DFT results

DFT (r2SCAN) run on Sc2Pd6B (Fm-3m, no. 225) (remark: doubtful: the average over energy may be far from the value at the Fermi level itself, and can even change the other way) finished: density of states within about 0.2 eV of the Fermi energy = 0.685 states/eV per atom
DFT (LDA) run on Ru7Pt (Fmm2, no. 42) finished: density of states within about 0.2 eV of the Fermi energy = 0.852 states/eV per atom
optB88-vdW run on Rh4NiAl5 (P4/mmm), on the lattice of Co4NiAl5 finished: density of states within about 0.2 eV of the Fermi energy = 0.323 states/eV per atom
r²SCAN+rVV10+SOC run on Rh2NiCuAl4 (Amm2, no. 38), at 20 GPa finished: density of states within about 0.2 eV of the Fermi energy = 0.336 states/eV per atom
DFT (r2SCAN) run on NbSnPtSe6 (R3, no. 146) finished: density of states within about 0.2 eV of the Fermi energy = 0.396 states/eV per atom
DFT (LDA) run on IrPdGe (P4/nmm, no. 129), +2% biaxial strain in the (100) plane finished: density of states within about 0.2 eV of the Fermi energy = 0.645 states/eV per atom
DFT-PBEsol run on Cu7Si2 (P-3m1) finished: density of states within about 0.2 eV of the Fermi energy = 0.240 states/eV per atom
DFT (r2SCAN) run on CrAl (Cmcm, no. 63) finished: density of states within about 0.2 eV of the Fermi energy = 0.695 states/eV per atom, average Fermi velocity = 3.413 10⁵ m/s, spin polarization near E_F = -20.76 %, max. atomic spin moment m_s = 2.639 μB
DFT (r2SCAN) run on In2Al2NAs3 (Pmm2), on the lattice of In2Al2NP3 finished: density of states within about 0.2 eV of the Fermi energy = 0.018 states/eV per atom
DFT (LDA) run on C40 NbSi2 (P6222, no. 180), +3% biaxial strain in the (10-10) plane, other dimensions held finished: density of states within about 0.2 eV of the Fermi energy = 0.416 states/eV per atom
DFT (r2SCAN) run on RbNaLiNiO2 (I-4m2), on the lattice of KNaLiNiO2 finished: density of states within about 0.2 eV of the Fermi energy = 0.792 states/eV per atom, spin polarization near E_F = -100 %, max. atomic spin moment m_s = 0.778 μB
vdW-DF3-opt1 run on Y3Ru2Zn4 (C2/m, no. 12) finished: density of states within about 0.2 eV of the Fermi energy = 0.593 states/eV per atom
r²SCAN-L run on BaScB2O6 (R-3, no. 148), +2% uniaxial strain along [1-100], other dimensions held (remark: doubtful: the cell may not be fully relaxed) finished: density of states within about 0.2 eV of the Fermi energy = 0.541 states/eV per atom
rev-vdW-DF2 run on CoNiCl6 (P-31m, no. 162), +1% uniaxial strain along [0001] (remark: doubtful: the average over energy may be far from the value at the Fermi level itself, and can even change the other way) finished: density of states within about 0.2 eV of the Fermi energy = 0.492 states/eV per atom
vdW-DF2 run on ScO2 (Fm-3m, no. 225) finished: density of states within about 0.2 eV of the Fermi energy = 1.144 states/eV per atom, average Fermi velocity = 2.493 10⁵ m/s, ΔE (vs. C2/m phase) = 270.3 meV/atom
hybrid DFT (HSE06) run on Cr4RuIr4 (Imm2, no. 44) (remark: doubtful: the cells may differ in a second way, such as a distortion that only some of them made, so their differences needn't come from the stated change) finished: density of states within about 0.2 eV of the Fermi energy = 0.645 states/eV per atom
SCAN+rVV10 run on HfZrSTeSe2 (Pm), -2.25% biaxial strain in the (100) plane finished: density of states within about 0.2 eV of the Fermi energy = 0.118 states/eV per atom
DFT (LDA) run on Sn2Si2CGe3 (Cmm2), +4.5% shear strain between [001] and [010] finished: density of states within about 0.2 eV of the Fermi energy = 0.187 states/eV per atom
hybrid DFT (HSE06) run on Co3IrGe4 (C2/m, no. 12) finished: density of states within about 0.2 eV of the Fermi energy = 0.276 states/eV per atom
DFT (r2SCAN) run on Ti5MoRu4 (P4/mmm, no. 123), +3% shear strain between [001] and [110] finished: density of states within about 0.2 eV of the Fermi energy = 0.497 states/eV per atom, elastic strain energy = 2.985 meV/atom, τ_shear = 2.255 GPa
r²SCAN-L run on InTe (Fm-3m, no. 225), +2.4% uniaxial strain along [111], other dimensions held finished: density of states within about 0.2 eV of the Fermi energy = 0.545 states/eV per atom, average Fermi velocity = 8.287 10⁵ m/s, elastic strain energy = 3.312 meV/atom, stress along the uniaxial loading direction (positive for tension) = 1.560 GPa
DFT-PBEsol run on Fe7Mn3 (P3m1, no. 156) finished: density of states within about 0.2 eV of the Fermi energy = 1.220 states/eV per atom
DFT (r2SCAN) run on In2CuVS4 (Amm2, no. 38) finished: density of states within about 0.2 eV of the Fermi energy = 0.087 states/eV per atom, spin polarization near E_F = 65.40 %, max. atomic spin moment m_s = 1.865 μB
hybrid DFT (HSE06) run on HfNi2Si2 (I4/mmm), -0.5% uniaxial strain along [110] finished: density of states within about 0.2 eV of the Fermi energy = 0.321 states/eV per atom
DFT-PBEsol run on Ni2AuZn (I4/mmm, no. 139), -2.25% biaxial strain in the (001) plane (remark: doubtful: the average over energy may be far from the value at the Fermi level itself, and can even change the other way) finished: density of states within about 0.2 eV of the Fermi energy = 0.890 states/eV per atom
DFT (r2SCAN) run on MgY2Ni4Sn3 (P-4m2, no. 115) finished: density of states within about 0.2 eV of the Fermi energy = 0.636 states/eV per atom
r²SCAN+rVV10 run on LaAgO3 (Pm-3m, no. 221) finished: density of states within about 0.2 eV of the Fermi energy = 0.167 states/eV per atom
PBEsol+SOC run on CrHfPt6 (P4/mmm, no. 123) finished: density of states within about 0.2 eV of the Fermi energy = 0.955 states/eV per atom, max. atomic spin moment m_s = 2.892 μB, magnitude of the largest atomic orbital magnetic moment = 0.138 μB
hybrid DFT (HSE06) run on ZrTiV3Ni (R3m, no. 160), on the lattice of ZrTiV3Ir finished: density of states within about 0.2 eV of the Fermi energy = 0.705 states/eV per atom
optB88-vdW run on CaMgPd2Si2 (P-3m1, no. 164), +1% uniaxial strain along [11-20] finished: density of states within about 0.2 eV of the Fermi energy = 0.415 states/eV per atom
DFT-PBEsol run on TiMoCo (P3m1) finished: density of states within about 0.2 eV of the Fermi energy = 1.270 states/eV per atom, average Fermi velocity = 2.311 10⁵ m/s, spin polarization near E_F = -8.99 %, max. atomic spin moment m_s = 0.505 μB
DFT-PBEsol run on Ti4GaSn (P-6m2) finished: density of states within about 0.2 eV of the Fermi energy = 1.021 states/eV per atom